Computed values

Formula	Symmetry	System	Method	Remark	Result
HfZr2Cu	P4/mmm	-	HSE06	-	D(E) averaged from about 0.4 eV below to about 0.4 eV above EF 0.677 states/eV per atom
Co2NiAl3	P3m1, No. 156	neutral vacant Ni site (Va_{Ni}), calculated in a cell of 54 atoms	r²SCAN	-	D(E) averaged from about 0.4 eV below to about 0.4 eV above EF 0.558 states/eV per atom; spin polarization P close to the Fermi level -41.14 %
B11 TiCu	-	-	BEEF-vdW	-	D(E) averaged from about 0.4 eV below to about 0.4 eV above EF 0.605 states/eV per atom
CaCu2Al	R-3m, No. 166	neutral interstitial Cu (Cu_{i}), calculated in a cell of 32 atoms	PBEsol	-	D(E) averaged from about 0.4 eV below to about 0.4 eV above EF 0.439 states/eV per atom
NiAu7	Fm-3m	Pd substituting for Au (next to 10 Au and 2 Ni), 1 in 28	r²SCAN+SOC	doubtful	D(E) averaged from about 0.4 eV below to about 0.4 eV above EF 0.508 states/eV per atom
Ti9TaPd17	I4mm	-	HSE06	-	D(E) averaged from about 0.4 eV below to about 0.4 eV above EF 0.494 states/eV per atom
Zr3Ta5C8	Cm, No. 8	neutral vacant C site (Va_{C}) (site 6 of 8), calculated in a cell of 48 atoms	r²SCAN+D3(BJ)-ATM+SOC	-	D(E) averaged from about 0.4 eV below to about 0.4 eV above EF 0.256 states/eV per atom
TaSn3S2Se6	P3m1	neutral S vacancy (next to 3 Ta), 36-atom cell	rVV10	-	D(E) averaged from about 0.4 eV below to about 0.4 eV above EF 0.259 states/eV per atom